First-principles data

MACE-MPA-0 (machine-learned potential) run on r-TiAl2, -0.8% isotropic strain within the (100) plane finished: strain energy E_s = 1.244 meV per atom, mean biaxial stress (tension positive) = -1.595 GPa
GGA-PBEsol run on CuNb13O33 in C2/m, +3% biaxial strain in the (100) plane finished: strain energy E_s = 21.28 meV per atom, mean biaxial stress (tension positive) = 7.748 GPa